Simulation summary

crystal	symmetry	case	method	result
Ta2WN3	P3	Sb substituting for W, 1 in 6	DFT (r2SCAN)	density of states within about 0.4 eV of the Fermi level 0.286 states/eV per atom
epsilon-Fe₅Al₈	-	Sn on the Al site (11-fold site), 1/16 substitution	SCAN+rVV10	density of states within about 0.4 eV of the Fermi level 0.386 states/eV per atom; spin polarisation near the Fermi level -21.67 %; net spin moment of the cell 17.27 μB; largest spin moment on one atom 2.364 μB
Cu2BSe3	Cmc21	(100) surface, 11.0 Å film	BEEF-vdW	work function 5.52 eV
gallium(II) sulfide	R3̄m	C on the S site, 1/14 substitution	r²SCAN+D3(BJ)	lattice constant a 3.575 Å; lattice constant c 22.87 Å; change in volume per atom -2.057 %